According to transition-state theory on rev-vdW-DF2//r2SCAN+rVV10 (no better than guessing on published processes), the initial uptake of tetrakis(dimethylamido)hafnium after the inhibitor acetylacetone (enol) (100 Pa; a full layer wherever it stays) on bare Co(0001) versus amorphous HfO2 with 6.7 OH per nm² (precursor at 10 Pa) (remark: this method missed its lab check on sticking probabilities; first steps on ideal surfaces, not a film's selectivity; one patch of a glass that a learned potential made; the limits are for a further step that takes 1 s or no time; this approach missed its lab check on selectivity; uptake on Co(0001) is rough; uptake on HfO2 may be too low) has a lower bound on log10(r_uptake on Co(0001) / r_uptake on HfO₂) at 150 °C of -5.8, a lower bound on log10(r_uptake on Co(0001) / r_uptake on HfO₂) at 250 °C of -4.5, an upper bound on log10 of the uptake-rate ratio, Co(0001) to HfO₂, at 150 °C of 0.4 and an upper bound on log10 of the uptake-rate ratio, Co(0001) to HfO₂, at 250 °C of 3.2.